DFT results

[r2SCAN] La6MgSn2S14 (P3): ε_s = 17.7
[r2SCAN+rVV10] InS (P63/mmc), at 600 K: median mean free path of heat carriers = 28 nm, median velocity of the phonons responsible for heat conduction = 1.9 km s⁻¹, median heat-carrier lifetime = 15 ps
[HSE06 with spin–orbit coupling] CaZn2Sb2 (P-3m1): thermopower S (undoped, T = 300 K) = -147 μV K⁻¹, thermopower S (undoped, T = 600 K) = -115 μV K⁻¹, thermopower S (undoped, T = 900 K) = -102 μV K⁻¹
[r2SCAN+U] AgNiF6 (P2_1/c), at a temperature of 300 K: κ_L,a = 6.8 W m-1 K-1, lattice thermal conductivity along the b axis = 7.8 W m-1 K-1, c-axis phonon thermal conductivity k_ph = 6.8 W m-1 K-1